DFT-r2SCAN predicts that BaIr2As2 in I4/mmm has a volume of 21.5 Å³/atom.